Q: What does PET-OMat-S (machine-learned potential) give for CaFeAuSi<sub>2</sub> (space group I-4m2) (remark: not the ground state)?
A: The bulk modulus is 88 GPa.

Q: What does LDA give for Fe<sub>2</sub>Pd<sub>6</sub>CuAg (space group Cm) (remark: doubtful: it includes the strain energy of another functional's geometry)?
A: The formation energy is 0.00 eV/atom.

Task: estimate the HSE06 result for EuCa6 (space group R-3).
Answer: net magnetic moment 1.18 μB/atom

Task: estimate the PBEsol+DMFT result for ZrVCu<sub>2</sub>Ga<sub>4</sub> (space group P4mm).
Answer: largest lasting moment of a d shell in the paramagnet 0.641 μB, largest instantaneous moment of a d shell 2.066 μB and mass enhancement of the quasiparticles 1.296